DFT results

* SbVTe<sub>2</sub>Se<sub>2</sub>, two-dimensional structure: PBE (remark: doubtful: it includes the strain energy of another functional's geometry) mixing energy relative to isostructural SbVSe<sub>4</sub> and SbVTe<sub>4</sub> sheets 1.240 meV/atom